Sc4YN5 [Immm] / PET-OMat-S (machine-learned potential) / volume: 12.2 Å3/atom